Calculations on the MoFCl2⁺ + Cl + 2e⁻ channel in electron ionization of gaseous MoFCl3 with B2GP-PLYP-D3(BJ)//ωB97X-D3(BJ) (remark: not checked against measurements) yield a thermochemical threshold energy at 0 K of 12.43 eV. With r2SCAN+rVV10, we obtain for nickel cluster (n = 4) on a bare alpha-phase Al2O3(0001) substrate (minimum-energy configuration found, non-reacted with the surface) (remark: this method missed its lab check; the flat form isn't level) a binding energy per atom against isolated adatoms (positive if bound) of 1.06 eV, an energy to detach one atom as an isolated adatom of 1.65 eV, an energy per atom relative to the bulk metal of 1.75 eV, a binding energy per atom against free atoms (positive if bound) of 3.09 eV and an energy to split into adsorbed clusters of 2 and 2 atoms of 1.55 eV. With DFT-HSE06, we obtain for the vacancy–H complex (Vac_C–H_i) in 4H-SiC (4H polytype, charge 0, spin 1/2, on the quasi-cubic site of C, about Cs symmetry, nucleus: Si with 1 H at 1.56 Å and 3 C at 1.86 to 1.88 Å, 3.26 Å from the atom with the most spin) (remark: the isotropic part lacks core polarization) a principal ²⁹Si hyperfine value (smallest in size) of -135 MHz, a principal ²⁹Si hyperfine value (middle in size) of -136 MHz and a principal ²⁹Si hyperfine value (largest in size) of -203 MHz. With PBE0-D3(BJ), we obtain for gaseous TeMe (remark: spin-orbit coupling is treated only roughly) a Te-C distance (centre to ligand) of 2.135 Å, an intrinsic atomic orbital charge on the central Te of 0.12 e and a Bader charge on the central Te of 0.19 e. Calculations on substitutional Zn on the Al site (ZnAl) in AlN (ground-state configuration in each charge state) with DFT-r2SCAN (remark: not checked against measurements) yield a relaxation volume (charge -1, Fermi level at the valence band top) of 3.9 Å³, a relaxation volume (charge -1, Fermi level at the conduction band bottom) of -2.8 Å³, a slope of the formation energy with tensile biaxial strain in the (001) plane (charge -1, Fermi level at the valence band top) of -173 meV/% and a slope of the formation energy with tensile strain under uniaxial stress along [100] (charge -1, Fermi level at the valence band top) of -62 meV/%. Calculations on gaseous Ag(CO) (name: carbonylsilver) with ωB97X-D3(BJ) yield a harmonic wavenumber (mode 1 of 3 in ascending order) of 92 cm-1, a harmonic wavenumber (mode 2 of 3 in ascending order) of 164 cm-1 and a harmonic wavenumber (mode 3 of 3 in ascending order) of 2198 cm-1. With r2SCAN+rVV10, we obtain for AlMe2Cl adsorbed on bare anatase TiO2(001) (molecular adsorbate, areal density 0.78 nm⁻²) (remark: the real surface's reconstruction is left out; at best metastable, as a reacted form is lower in r2SCAN+rVV10) a deformation energy of the surface of 2.18 eV, a deformation energy of the adsorbate of 3.90 eV, an interaction energy of the deformed adsorbate and surface of -9.27 eV and a nonlocal dispersion term of the adsorption energy of -0.48 eV. Calculations on the gas-phase DEA reaction BFCl2 + e⁻ → BCl2 + F⁻ with PBE0-D3(BJ)//ωB97X-D3(BJ) (remark: not checked against measurements) yield a thermochemical threshold energy at 0 K of 3.69 eV. Calculations on C occupying Si sites at the coincidence-lattice interface of B20-structured CoSi(001) against Ti-terminated TiN(111) (A = 1.15 nm² per solute, coincidence lattice of 6:15 surface meshes, azimuthal rotation 0°, TiN strained by 1.5% and -2.4%) with DFT-r2SCAN (remark: this method missed its lab check; an idealized interface, with no sites tried inside the TiN; may not be fully relaxed; the host has moments that may be an artifact; the interface was relaxed in a higher electronic state; the conductor would break within itself first) yield a Rice-Wang change in the work of separation per solute atom (negative if embrittling) (solute on the CoSi fracture surface) of 0.92 eV and a change in the work of separation per area (solute on the CoSi fracture surface) of 0.13 J/m². Calculations on grain boundary diffusion of C in bcc Mo along the Σ3(112)[1-10] symmetric tilt boundary with DFT-r2SCAN (remark: this method missed its lab check) yield a migration barrier of the interstitial C (along [1-10]) of 2.00 eV and a migration barrier of the interstitial C (along [11-1]) of 2.21 eV. Calculations on CHCHCH/CoAl(110) with mixed Al/Co termination with rev-vdW-DF2 (remark: this method missed its lab check) yield a formation energy (against CH4(g) and H2(g)) of 3.13 eV. Calculations on Rh(111) with adsorbed cyclo-C(CH)CHCHCHCH with RPBE//rev-vdW-DF2 (remark: the same calculation in rev-vdW-DF2 missed its lab check) yield a formation energy (against CH4(g) and H2(g)) of 7.48 eV. With r2SCAN+rVV10, we obtain for the CH3F adsorption complex on OH-covered amorphous HfO2, with 6.7 OH groups/nm² (molecular adsorbate, areal density 0.84 nm⁻²) (remark: one small patch, and a learned potential made the glass) a shortest bond from adsorbate F to surface Hf of 2.42 Å, a largest change in C-F bond length on adsorption of 0.031 Å and a largest change in C-H bond length on adsorption of -0.003 Å. Calculations on H absorbed interstitially just under the (111) surface of Pt (hydrogen overlayer of 14.8 atoms/nm² (7 per cell), most loosely bound atom at its most stable interstitial site 2.15–4.3 Å deep, others left adsorbed) with r2SCAN+rVV10 on rescaled rev-vdW-DF2 geometries (remark: the same calculation in rev-vdW-DF2 missed its lab check on pure metals) yield an energy relative to H on the surface of 0.81 eV. Calculations on an O atom (bonded to 3 In and 1 Ga; 3.37 Å from the defect) at an O vacancy (charge +2; the missing O was bonded to 3 In and 1 Ga; nearest metals In at 2.1 Å, In at 2.5 Å, In at 2.5 Å, Ga at 2.8 Å and Ga at 3.7 Å) in amorphous multicomponent oxide with In, Ga and Zn cations in a mole ratio of 3:2:1 with DFT-r2SCAN (remark: such values missed their lab check; a learned potential made the glass) yield a quadrupole coupling C_Q of ¹⁷O of 1.72 MHz and a field-gradient asymmetry η of 0.85. Calculations on an O atom (neighbours In at 2.24 Å (which has 6 O), In at 2.28 Å (5 O), In at 2.32 Å (6 O), Zn at 2.32 Å (5 O), In at 2.38 Å (6 O)) in amorphous multicomponent oxide with In, Ga and Zn cations in a mole ratio of 3:1:1 (melt-quench model no. 3, without defects, 1 eV smearing, energy calibration from the experimental ZnO peak position) with r2SCAN with half a core hole (remark: such values missed their lab check; a learned potential made the glass) yield an onset of the O K-edge absorption (where the cross-section reaches 0.25 Mb) of 531.09 eV, a centroid of the O K-edge absorption (over 528 to 548 eV) of 538.03 eV, a peak energy of the O K-edge absorption (1st of 2 peaks) of 532.9 eV and a peak energy of the O K-edge absorption (2nd of 2 peaks) of 538.8 eV. With DFT-PBEsol, we obtain for a rock-salt MgO supercell with 3 of its 16 Mg atoms replaced by Be (single SQS, zero stress, space group P1, pseudocubic axes with a ≤ b ≤ c) (remark: not checked against measurements) a lattice constant a of 4.166 Å, a lattice constant b of 4.182 Å, a lattice constant c of 4.194 Å, a volume per formula unit of 18.26 Å³ and a largest deviation of a cell angle from 90° of 0.4 degrees. Calculations on one impact of a neutral 50 eV Ar atom on Si(100)-(2×1), with one Cl on each dimer atom (incident at 75° from the normal, on a line that passes 0.97 Å from Cl 1.9 Å above the top and 0.70 Å from Cl 1.9 Å above the top, slab at 0 K, at the moment of the greatest force on the projectile) with DFT-r2SCAN (remark: not checked against measurements; one trajectory, not a mean) yield a potential energy (relative to the slab at rest and the projectile far away) of 6.33 eV. Calculations on an O atom (bonded to 3 In and 1 Zn; 3.31 Å from the defect) at an O vacancy (charge +2; the missing O was bonded to 2 In and 1 Zn; nearest metals In at 1.9 Å, In at 2.3 Å, Zn at 2.4 Å, Ga at 3.4 Å and Ga at 3.5 Å) in a-InGaZnO4 with DFT-r2SCAN (remark: not checked against measurements; a learned potential made the glass; includes a lasting rearrangement of the glass; without the cell's charged background, about 0.2 eV higher per unit of positive charge; with the core hole its sign may differ) yield an initial-state O 1s binding-energy shift (relative to its element's mean in the defect-free film) of 0.48 eV and an initial-state O 1s binding-energy shift (relative to the same atom without the defect) of 0.07 eV. With DFT-r2SCAN, we obtain for Cl on O's site in amorphous In-Ga oxide (In:Ga = 2:1) (charge -1, as a chloride ion, with two electrons trapped near it, with Cl bonded to Ga at 2.28 Å, Ga at 2.60 Å, In at 2.99 Å) (remark: a learned potential made the glass; in a larger cell the conduction band may take its electrons) a highest harmonic wavenumber of the defect's atoms, with the host held of 293 cm-1 and a Bader charge of that Cl of -0.68 e. Calculations on a C atom (bonded to 2 C and S) of intact adsorbed PhSH on pristine TiN(100) (surface coverage 0.86 nm⁻²) with RPBE ΔSCF on r2SCAN+rVV10 geometries (remark: not checked against measurements) yield a core-level C 1s binding-energy shift (relative to C bonded to 2 C and S in gaseous PhSH, after adding the adsorbate-free surface's work function) of -2.79 eV. With harmonic transition-state theory on optB88-vdW//rev-vdW-DF2, we obtain for the decomposition of surface-bound CH2C(C)C(C)CHO to surface-bound CH2C(C)C(C)CO and hydrogen adatom on Ru(0001) (remark: the same calculation in rev-vdW-DF2 missed its lab check on barriers) a log10 of the forward rate constant in s⁻¹ (200 °C) of 6.9, a log10 of the forward rate constant in s⁻¹ (300 °C) of 8.1, a log10 of the forward rate constant in s⁻¹ (400 °C) of 9.0 and a log10 of the backward rate constant in s⁻¹ (300 °C, per site at unit coverages) of 8.0. Calculations on one Xe atom in amorphous sp²-BN (min.-energy site, 1 cell, d(center–nearest atom) = 3.09 Å in pristine glass, min. contact d(Xe···B) = 3.20 Å) with PBE0-D3(BJ) on r2SCAN+rVV10 geometries (remark: not checked against measurements; the glass is a bond-switching model) yield a solution energy (from the free gas, negative if bound) of -0.14 eV. Calculations on transition state 2 for aqueous-phase rupture of the Si–O bond by F⁻ in a Si(OH)3-OSiH3 cluster representing SiO2 (3 further explicit waters, etchant at 1 mol/L, associative path; at this point: Si-O breaks) with B3LYP-D4/C-PCM yield a Si-O distance (bond to the leaving group) of 2.361 Å and a magnitude of the imaginary frequency of 112 cm-1.